{"formula": "reaction Ir(C2H4)2(acac)* → Ir(C2H4)(acac)* + C2H4* on Ir(111) precovered with 7.4 Si per nm²", "case": "1.61 nm² cell, acac: acetylacetonate", "xc": "r2SCAN+rVV10//rev-vdW-DF2", "remark": "the same calculation in rev-vdW-DF2 missed its lab check on clean surfaces' barriers; the surface itself rearranges; the clean surface's value is doubtful; it binds differently on the clean surface", "ΔEa,app (covered − clean), with gas-phase reference states [eV]": -0.13}
{"formula": "loss of one H atom from adsorbed HCOOH to the Mo(110) surface, leaving COOH* and H*, at a C6H6 precoverage of 1.7 per nm²", "case": "surface cell area 1.75 nm²", "xc": "rev-vdW-DF2", "remark": "this method missed its lab check on clean surfaces' barriers; the barrier may be too high, as the path starts above the reactants' lowest state; the clean surface's cell may differ in width", "ΔEa,app (covered − clean), with gas-phase reference states [eV]": -0.07}